Computed values

half-Heusler BiLuNi by DFT-HSE06 → calculated direct band gap 0.87 eV